Simulation summary

With LDA+U, we obtain for a neutral V_Mn center in rhodochrosite (manganese carbonate) (40-atom cell) a net spin moment of the cell of 3 μB and a largest spin moment on one atom of 4.613 μB.
With DFT (LDA), we obtain for an O_F center in H4NF (No. 186) (25% O) a net spin moment of the cell of 1 μB and a largest spin moment on one atom of 0.517 μB.
With hybrid DFT (HSE06), we obtain for a Co_Cr center in cadmium chromium sulfide thiospinel (12.5% Co) a net spin moment of the cell of 21 μB and a largest spin moment on one atom of 3.115 μB.
With DFT (PBEsol), we obtain for Sb substituting for Te (site 2 of 2) in Pb4SeTe3 (P4/mmm) (8.33% Sb) (remark: doubtful) a net spin moment of the cell of 0.451 μB and a largest spin moment on one atom of 0.049 μB.
Calculations on Bi substituting for Sn in Cu2FeSnS4 (Fmm2) (1 in 4) with DFT (PBE) (remark: doubtful) yield a net spin moment of the cell of 0.167 μB and a largest spin moment on one atom of 3.238 μB.
With DFT (PBE), we obtain for Zn substituting for Co in B20 CoGe (P213) (1 in 16) (remark: doubtful: the moment doesn't fit the electron count, so bands are partly filled on this k-mesh) a net spin moment of the cell of 0.622 μB and a largest spin moment on one atom of 0.073 μB.
Calculations on a neutral V_Ga center (site 2 of 3) in InGa3Al2Sb6 (No. 156) (36-atom cell) with DFT (PBEsol) (remark: doubtful: the moment doesn't fit the electron count, so bands are partly filled on this k-mesh) yield a net spin moment of the cell of 0.556 μB and a largest spin moment on one atom of 0.076 μB.
Calculations on a neutral W_i center in ordered WS1.25Se0.75 (No. 156) (36-atom cell) with hybrid DFT (HSE06) yield a net spin moment of the cell of 0.004 μB and a largest spin moment on one atom of 0.001 μB.
Calculations on Al substituting for Si in α-quartz SiO2 (P3221) (1 in 9) with DFT (PBEsol) yield a net spin moment of the cell of 1 μB and a largest spin moment on one atom of 0.154 μB.
With mBJ, we obtain for a C_N center (site 1 of 8) in ordered Ge0.5Si2.5N4 (No. 6) (6.25% C) a net spin moment of the cell of 1 μB and a largest spin moment on one atom of 0.419 μB.
Calculations on a Sr_Sc center (site 2 of 3) in ordered Sc0.5Al0.5N (No. 8) (8.33% Sr) with DFT (PBE) yield a net spin moment of the cell of 0.999 μB and a largest spin moment on one atom of 0.367 μB.
With PBE+D3(BJ), we obtain for a neutral As vacancy in K2GeAs2 (Ibam) (30-atom cell) a net spin moment of the cell of 1 μB and a largest spin moment on one atom of 0.290 μB.
Calculations on a neutral F interstitial in BiFeO2S (P4mm) (30-atom cell) with DFT (r2SCAN) (remark: doubtful) yield a net spin moment of the cell of 0.453 μB and a largest spin moment on one atom of 3.651 μB.
Calculations on a neutral Ga_S center in a sheet of gallium(II) sulfide (GaS) (36-atom cell) with DFT (PBE) (remark: doubtful) yield a net spin moment of the cell of 1 μB.
Calculations on a neutral Te vacancy in CsRbTeBr6 (F-43m) (36-atom cell) with DFT (PBE) yield a net spin moment of the cell of 2 μB and a largest spin moment on one atom of 0.569 μB.
Calculations on a Ge_Sb center (site 1 of 2) in Y4Sb2S3 (No. 187) (25% Ge) with DFT (r2SCAN) (remark: doubtful) yield a net spin moment of the cell of 0.185 μB and a largest spin moment on one atom of 0.039 μB.
Calculations on a Cu_Zn center in ordered Zn0.25Cd0.75O (No. 215) (1 in 4) with DFT (PBE) yield a net spin moment of the cell of 1.074 μB and a largest spin moment on one atom of 0.585 μB.
Calculations on a neutral V_Ga center in ordered In0.75Ga0.25N (No. 6) (32-atom cell) with optB88-vdW yield a net spin moment of the cell of 2.999 μB and a largest spin moment on one atom of 0.649 μB.
Calculations on a neutral Cd-on-Se antisite (site 1 of 2) in Cd5S3Se2 (Cm) (30-atom cell) with DFT (PBE) (remark: doubtful) yield a net spin moment of the cell of 0.222 μB and a largest spin moment on one atom of 0.026 μB.
With optB88-vdW, we obtain for a Pb_Al center (site 2 of 4) in ordered AlAs0.875Sb0.125 (No. 5) (1 in 16) (remark: doubtful: the moment doesn't fit the electron count, so bands are partly filled on this k-mesh) a net spin moment of the cell of 0.554 μB and a largest spin moment on one atom of 0.054 μB.
Calculations on an Au_Mn center in manganese thiochromite (MnCr2S4) (No. 141) (1 in 4) with DFT (LDA) (remark: doubtful: the moment doesn't fit the electron count, so bands are partly filled on this k-mesh) yield a net spin moment of the cell of 8.778 μB and a largest spin moment on one atom of 3.971 μB.
Calculations on a neutral V_Bi center (site 1 of 2) in PbBi2ZrO6 (No. 146) (30-atom cell) with DFT (LDA) (remark: doubtful) yield a net spin moment of the cell of 0.017 μB and a largest spin moment on one atom of 0.003 μB.
With PBEsol+D3(BJ), we obtain for a neutral Ga_Se center in ordered GaSe0.25S0.75 (No. 156) (32-atom cell) (remark: doubtful: the moment doesn't fit the electron count, so bands are partly filled on this k-mesh) a net spin moment of the cell of 0.555 μB and a largest spin moment on one atom of 0.052 μB.
Calculations on a neutral H_i center in MgC4H4O4 (No. 5) (26-atom cell) with DFT (r2SCAN) yield a net spin moment of the cell of 1 μB and a largest spin moment on one atom of 0.386 μB.
With PBE+D3(BJ), we obtain for a P_S center in ordered HfS0.5Se1.5 (No. 156) (1 in 4) (remark: doubtful) a net spin moment of the cell of 0.217 μB and a largest spin moment on one atom of 0.017 μB.
Calculations on a N_C center (next to 4 Si) in ordered Si0.5Ge0.5C (No. 115) (1 in 16) with hybrid DFT (HSE06) (remark: doubtful) yield a net spin moment of the cell of 0.000 μB and a largest spin moment on one atom of 0.000 μB.
With PW91, we obtain for a Te_I center in BaScO2I (No. 15) (1 in 6) a net spin moment of the cell of 1 μB and a largest spin moment on one atom of 0.360 μB.
Calculations on S substituting for As (site 3 of 5) in Al8P3As5 (Cm) (1 in 10) with DFT (PBE) (remark: doubtful) yield a net spin moment of the cell of 0.277 μB and a largest spin moment on one atom of 0.007 μB.
Calculations on a neutral H_i center in lanthanum yttrium oxide (LaYO3) (No. 1) (30-atom cell) with DFT (PBEsol) yield a net spin moment of the cell of 1 μB and a largest spin moment on one atom of 0.142 μB.
Calculations on a neutral Ga_Se center (site 1 of 2) in 3R-gallium selenide (under +2% of biaxial strain in the (0001) plane, 28-atom cell) with revPBE+D3(BJ) yield a net spin moment of the cell of 0.982 μB and a largest spin moment on one atom of 0.099 μB.
With DFT (PBE), we obtain for a neutral V_Ti center in barium titanate (BaTiO3) (No. 35) (under +2.4% of biaxial strain in the (110) plane, 30-atom cell) a net spin moment of the cell of 4 μB and a largest spin moment on one atom of 0.459 μB.
Calculations on a S_I center in silver iodide (AgI) (No. 119) (under +3% of biaxial strain in the (001) plane, 1 in 16) with DFT (PBE) (remark: doubtful) yield a net spin moment of the cell of 0.189 μB and a largest spin moment on one atom of 0.032 μB.